Calculated properties

HSE06 + one-dimensional multiphonon theory predicts that the F-Al pair (F(i)–Al(Ga)) in IGZO in P2/m (ordered cations, spin moment of 1 μB in the 0 charge state and 0 μB in the -1 charge state) (remark: the carrier changes its orbital on the way; from an extrapolated curve; near or past the s-wave limit, so it only shows fast capture; such values missed their lab check badly, and real capture can be far faster) has a direct multiphonon capture cross-section at 300 K (hole capture at charge -1) of 1.5e-12 cm², a direct multiphonon capture cross-section at 150 K (hole capture at charge -1) of 3.6e-12 cm², a direct multiphonon capture cross-section at 450 K (hole capture at charge -1) of 8.7e-13 cm², a direct multiphonon capture coefficient at 300 K (hole capture at charge -1) of 1.2e-05 cm³/s and an activation energy of the capture cross-section near 300 K (hole capture at charge -1) of -0.03 eV. r2SCAN gives a Ge dangling bond backed by two O and one Ge near the GeO2/Ge(001) interface (model 2) (1.1 Å into the amorphous GeO2 from interface 1, total charge 0, reaction: Ge• + NH3 → Ge-NH2 + H) (remark: one path at one site in one model; the bonds that change differ from those named; the released atom ends up bonded, not free; a carrier stays in the bands, so the reacting atoms have another charge; not checked against measurements) a forward barrier of 1.52 eV, a reverse barrier of 1.05 eV and a reaction energy (final less initial state) of 0.46 eV. r2SCAN+rVV10 gives the etch step (*Si)(*SiH)SiBr2 + Br2(g) → (*Si)SiBr3 + *SiHBr (Br2 breaking the Si-Si chain bond; once the site has reacted with 1 HBr) on H-terminated Si(110) (one H per surface Si atom) (1.25 nm² surface cell) (remark: a ligand bridges two atoms, which the equation doesn't show; its k-points omit Γ, so the gap may be too wide) a highest occupied level of the slab (after the step, with any gaseous product gone, relative to vacuum) of -5.65 eV and a lowest unoccupied level of the slab (after the step, with any gaseous product gone, relative to vacuum) of -4.30 eV. r2SCAN on HSE06 geometries gives the O-Hf pair (O(N)–Hf(Al)) in aluminum nitride (charge -1, spin 1/2, about Cs symmetry, nucleus: N with 4 Al at 1.88 to 1.92 Å, 3.53 Å from the atom with the most spin, mean of 2 alike) a quadrupole coupling eQVzz/h of ¹⁴N of 0.21 MHz and a net spin on the atom (in its Voronoi cell) of 0.039 electrons. PBE0-D3(BJ)/SMD//B3LYP-D4 gives the reaction Si(OH)3-OSn(OH)3 + H2O (aqueous Si–O cleavage, Sn silicate cluster model) (microsolvated by 3 additional waters, in pure water, associative channel) (remark: this method missed its lab check; includes the metal's uptake of water; the metal may hold too few waters; forms with a further bridge, which can be much lower, were left out) a Gibbs energy of the first intermediate relative to the separated reactants (adduct, 25 °C) of 32.1 kJ/mol, a Gibbs energy of the second transition state relative to the separated reactants (H transfer, 25 °C) of 25.4 kJ/mol, a Gibbs energy of the second intermediate relative to the separated reactants (adduct, 25 °C) of 13.3 kJ/mol and a Gibbs energy of the third transition state relative to the separated reactants (Si-O breaks, 25 °C) of 22.5 kJ/mol. r2SCAN+rVV10 gives a slab model of the orthorhombic Pca21 HfO2 (001) surface (free-standing, 6 cation layers) (c as the polar axis, biaxial strain of -3%, no adsorbates, positive and negative faces defined by the unrelaxed slab's polarization) (remark: this method missed its lab check; the film left that phase as it relaxed, and what it became depends on the search) a change from the bulk in the spacing between cation layers 1 and 2 (counted from the polarization's positive face) of 5.5 %, a change from the bulk in the spacing between cation layers 2 and 3 (counted from the polarization's positive face) of 5.0 %, a change from the bulk in the spacing between cation layers 3 and 4 (counted from the polarization's positive face) of 4.7 %, a change from the bulk in the spacing between cation layers 4 and 5 (counted from the polarization's positive face) of 5.0 % and a change from the bulk in the spacing between cation layers 5 and 6 (counted from the polarization's positive face) of 5.5 %. r2SCAN on HSE06 geometries gives the F-C pair (F(C)–C(Si)) in 4H-silicon carbide in P6_3mc (4H polytype, charge 0, spin 1/2, on the hexagonal site of Si and the quasi-cubic site of C, about Cs symmetry, nucleus: C with 1 C at 1.57 Å and 3 Si at 1.90 to 1.95 Å, 1.57 Å from the atom with the most spin, mean of 2 alike) (remark: in a test radical the isotropic part was over 25% off the all-electron value) an isotropic ¹³C hyperfine coupling a of -16.0 MHz and an axial ¹³C hyperfine coupling b (A∥ = a + 2b) of 1.61 MHz. HSE06-D3(BJ)//r2SCAN+rVV10 gives the etch step (*O)SiF3 + HF(g) + HF(g) → *OH + HF(g) + SiF4(g) (HF breaking the last Si-O back bond, with a second HF as the proton's relay; once the site has reacted with 2 HF) on α-cristobalite SiO2(101) with 4.9 × 10¹⁴ NH2 cm⁻² (1.63 nm² surface cell) (remark: r2SCAN+rVV10 missed its lab check on barriers; a higher saddle may lie on the way; a lower path may exist; a proton is already shared or passed in the adsorbed state; other bonds change too; the surface is metastable, as it has a lower form) an activation barrier (from the adsorbed state) of 2.00 eV. RPBE predicts that Si at the coincidence interface of Ir(111) with N-terminated WC-type TaN(0001) (one solute atom per 1.02 nm², matched at 16:13 surface cells, rotated by 13.9°, TaN strained by 2.7% and 2.7%) (remark: not checked against measurements; an idealized interface, with no sites tried inside the TaN) has a segregation energy from a substitutional site in bulk Ir (negative if bound) (most stable site) of -1.42 eV. DD-r2SCAN + one-dimensional multiphonon theory with HSE06 coupling gives the vacancy-N pair (V(Ga)–N(O)) in beta-gallium(III) oxide in C2/m (mean bond lengths 1.84 Å to the 4 O neighbours of the Ga site and 1.87 Å to the 3 Ga neighbours of the O site, net magnetization 2 μB at charge 0 and 1 μB at charge -1) (remark: one charge is never the lowest (negative U); such values missed their lab check badly, and real capture can be far faster) a direct multiphonon capture cross-section at 300 K (electron capture at charge 0) of 1.2e-15 cm². HSE06 predicts that the H-Al pair (H(i)–Al(Hf)) in HZO in Pc (polar orthorhombic phase, Hf and Zr in alternate (001) planes, charge +1, spin 1/2, about C1 symmetry, nucleus: O with 1 Hf at 2.13 Å, 1 Al at 2.14 Å and 1 Zr at 2.28 Å, with the most spin) (remark: a lower, rearranged state exists) has an isotropic ¹⁷O hyperfine coupling a of -48.3 MHz, an axial ¹⁷O hyperfine coupling b (A∥ = a + 2b) of -123 MHz, a quadrupole coupling eQVzz/h of ¹⁷O of -13.6 MHz, a field-gradient asymmetry η of 0.05, a net spin on the atom (in its Voronoi cell) of 0.817 electrons and a net s spin on the atom (in its PAW sphere) of 0.012 electrons. rev-vdW-DF2 gives the reaction AlH(CH3)2* → AlH(CH3)* + CH3* on Al/Sc-terminated Al3Sc(111) precovered with 8.6 Cl per nm² (1.16 nm² cell) (remark: this method missed its lab check on clean surfaces' barriers; it binds differently on the clean surface) an energy of the transition state less that on the clean surface, both relative to the gas of 1.04 eV. r2SCAN+rVV10 predicts that the reaction AlCl3(g) → AlCl2* + Cl* (dissociative adsorption; AlCl2 goes to the N atom and Cl to the Ga atom) at two top atoms that face each other across a trough (bare Ga and bare N) on GaN(10-10) clean surface (1.32 nm² surface cell) (remark: this method missed its lab check on barriers) has an activation barrier (from the adsorbed state) of 0.26 eV, a transition-state energy (relative to the separated reactants) of -3.17 eV and a reverse barrier (from an intermediate) of 0.15 eV. RPBE on r2SCAN geometries predicts that vacancy-mediated migration of Pt in Mo-Al compound Mo3Al in Pm-3n (substitutional on the Mo site, paired with V_Mo) (remark: the same calculation in r2SCAN missed its lab check; an upper bound) has an activation energy of diffusion at a fixed vacancy concentration of 2.27 eV. PBEsol (partly with r2SCAN force constants) + T-matrix gives Cr on Si's site in zinc-blende GeSi in F-43m (ordered model, neutral, 2 unpaired electrons) (remark: not checked against measurements; leaves out scattering by the defect's spin or reorientation; from a small supercell, whose images affect the defect strongly; the real, disordered material conducts heat much less well) a lowest resonant phonon-scattering frequency (sharp or broad, from the scattering phase shifts) of 2.1 THz. RPBE ΔSCF on r2SCAN+rVV10 geometries predicts that a C atom (bonded to 3 H and C; 2.9 Å above the adsorbate-free surface's top heavy atom; one of 2 alike) of intact adsorbed SiH2(NEt2)2 on clean NiSi(010) (Pnma setting, b the shortest axis) (adsorbed at an areal density of 0.44/nm²) (remark: its lab check passed, but had no case like this; the thin slab distorts; the surface is metastable, as it has a lower form) has a core-level C 1s binding energy (from the Fermi level, calibrated to one measured line) of 284.98 eV. r2SCAN+rVV10//rev-vdW-DF2 gives SiH2Cl2 adsorbed on the Si-terminated Mo3Si(110) surface precovered with 8.9 Si atoms/nm² (surface cell area 1.35 nm²) (remark: the same calculation in rev-vdW-DF2 missed its lab check on clean surfaces; an adsorbed state may be short-lived; it binds differently on the clean surface) a change in adsorption energy from the clean surface (positive if weaker) of 1.23 eV. RPBE//rev-vdW-DF2 predicts that the reaction SiCl2OH* → SiCl2* + OH* on Mo/Si-terminated tetragonal MoSi2(110) (remark: not checked against measurements) has a reaction energy (each species adsorbed separately) of 0.30 eV. HSE06 on r2SCAN geometries gives an O atom (bonded to 2 In and 2 Zn; 3.83 Å from the defect) at an O vacancy holding one H (charge -1; as H on metal; the missing O was bonded to 2 In and 2 Zn; nearest metals Zn at 1.5 Å, In at 1.7 Å, Zn at 2.1 Å, In at 2.5 Å and In at 3.5 Å) in a-InGaZnO (In:Ga:Zn = 2:1:3) (remark: such values missed their lab check; a learned potential made the glass; it may ionize in a larger cell; metals trap two of the electrons, and in HSE06 such forms are almost never as stable as charge +1) a quadrupole coupling C_Q of ¹⁷O of -2.28 MHz. HISS predicts that Ge on Si's site next to Hf on Si's site in β-Si3N4 in P63/m (net spin 1 μB at charge -1 and 0 μB at charge -2, in a metastable form at charge -1) (remark: it has rearranged away from the named sites; one charge is never the lowest (negative U); such values missed their lab check) has a vertical emission energy if radiative (electron capture at charge -1) of 1.58 eV, a vertical photoionization energy (electron release from charge -2) of 4.71 eV, a vertical emission energy if radiative (hole capture at charge -2) of 1.92 eV and a vertical photoionization energy (hole release from charge -1) of 5.04 eV. r2SCAN predicts that Hf0.5Zr0.5O2:(Ge,Ce) in the polar Pca2₁ phase, on 6.25% and 6.25% of cation sites respectively (stress-free, Hf14Zr14Ge2Ce2O64 SQS supercell, one configuration) (remark: not checked against measurements) has a lattice constant a of 5.313 Å, a lattice constant b of 5.066 Å and a lattice constant c of 5.087 Å. PBEsol gives the band of the O-H stretch of hydrogen-bonded OH bonded to two Al (3 modes per cell) at the reacting site after the step O-H* + SiCl4 → O-SiCl3* + HCl on α-Al2O3(0001) (hydroxylated, bridging OH: 15.3 nm⁻²) (cell area 1.4 nm²) (remark: such values missed their lab check in r2SCAN+rVV10; the product may have lower forms) a harmonic wavenumber (intensity-weighted mean) of 3626 cm-1. RPBE//rev-vdW-DF2 gives Si2Cl6* → 2 SiCl3* on Co/Si-terminated CoSi2(110) (remark: DFT didn't follow the whole path; the reactant is unbound in this method, so this means little) an activation barrier from the adsorbed reactant of 0.67 eV. r2SCAN+rVV10 with HSE06 band edges + a hydrogenic model with r2SCAN's band mass predicts that Sb-site C (C(Sb)) in Al4Sb3As in P-43m (ordered alloy, under the most favorable growth conditions for the defect, Δμ_C = 0 eV and Δμ_Sb = -0.09 eV relative to the elemental phases) (remark: not checked against measurements) has a formation energy with Fermi level at valence band top (charge 0) of 2.14 eV. PBEsol ΔSCF on HSE06 geometries gives an O atom (bonded to 3 Al at 1.77 to 1.81 Å; 2.0 Å from the defect's centre; 3.0 Å into the amorphous Al2O3 from the interface) at an O vacancy (charge +2; 4.2 Å into the amorphous Al2O3 from the interface) in a stack of all-amorphous HfO2-on-Al2O3 stack (remark: atoms' shifts narrowly missed their lab check; one small model of the interface; includes a wider rearrangement of the stack) a core-level O 1s binding-energy shift (relative to the mean line inside the amorphous Al2O3 without the defect) of 1.48 eV, an initial-state part of the O 1s shift (relative to the mean line inside the amorphous Al2O3 without the defect) of 1.28 eV and a final-state (screening) part of the O 1s shift (relative to the mean line inside the amorphous Al2O3 without the defect) of 0.20 eV. rev-vdW-DF2 gives the reaction HfH(cyclo[CCHCHCHCH])Cp(NH)Cl* → HfH(cyclo[CCHCHCHCH])CpCl* + NH* on Hf/N-terminated HfN(100) (remark: the barrier may be too low, as DFT didn't follow the whole path) a Hf-N distance in the transition state (breaking bond) of 3.17 Å, a magnitude of the transition state's imaginary frequency (rigid slab) of 51 cm-1, a net Bader charge on the adsorbate in the transition state of -2.10 e and a zero-point correction to the forward barrier of -0.03 eV. rev-vdW-DF2 gives the elementary step CH3CH(CH3)OH* → CH3C(CH3)OH* + H* on Rh(111) precovered with 1.9 cyclopentadienyl groups per nm² (surface cell area 1.57 nm²) (remark: this method missed its lab check on clean surfaces' barriers; any barrier to entering the layer is left out) an energy of the transition state relative to the gas-phase reactant of 0.10 eV. HSE06 predicts that the Zr-F pair (Zr(Y)–F(O)) in cubic yttria (most stable geometry for each charge state) (remark: not checked against measurements) has a transition level above valence band (+1/0) of 4.74 eV, a pressure coefficient of the transition level's height above the valence band (+1/0) of 19 meV/GPa and a pressure coefficient of the transition level's depth below the conduction band (+1/0) of 10 meV/GPa. RPBE//rev-vdW-DF2 gives the decomposition of surface-bound Si3H8 to surface-bound SiH3SiH2SiH2 and H on Si-terminated PtSi(011) (b < a < c) bearing an F precoverage of 5.1 per nm² (surface cell area 1.58 nm²) (remark: it binds differently on the clean surface) an energy of the transition state less that on the clean surface, both relative to the gas of 0.52 eV. HSE06 on r2SCAN geometries gives a Ga atom (bonded to 5 O; 3.99 Å from the defect) at interstitial H (charge +1; as a hydroxyl; nearest metals In at 2.4 Å, Zn at 2.5 Å, Zn at 2.6 Å, In at 2.6 Å and In at 2.6 Å) in amorphous In-Ga-Zn oxide (In:Ga:Zn = 3:1:1) (remark: such values missed their lab check; a learned potential made the glass) a quadrupole coupling C_Q of ⁷¹Ga of 10.6 MHz. LC-ωPBE-D3(BJ)/SMD//B3LYP-D4 predicts that water-induced Si–O bond scission in aqueous Si(OH)3-OSi(OSiH3)3 (a molecular model of SiO2) (microsolvated by 3 additional waters, in pure water, associative channel) (remark: this method missed its lab check) has a Gibbs energy of the reactant complex relative to the separated reactants (25 °C) of 14.6 kJ/mol, a Gibbs energy of the first intermediate relative to the separated reactants (adduct, 25 °C) of 51.9 kJ/mol, a Gibbs energy of the second intermediate relative to the separated reactants (adduct, 25 °C) of 76.1 kJ/mol, a Gibbs energy of the third transition state relative to the separated reactants (H transfer, 25 °C) of 77.0 kJ/mol, a Gibbs energy of the third intermediate relative to the separated reactants (adduct, 25 °C) of 75.6 kJ/mol and a Gibbs energy of the product complex relative to the separated reactants (25 °C) of 33.2 kJ/mol. r2SCAN predicts that Ge-substituted cubic SrTiO3 (Pm-3m) ([Ge] = 2.1×10²¹ cm⁻³, 12.5% of Ti sites) (periodic dopants in charge state q = 0, undoped lattice parameters from r2SCAN, w/o SOC) (remark: the same calculation in HSE06 missed its lab check) has a calculated change in the band gap on doping (between the host-like band edges) of 0.032 eV.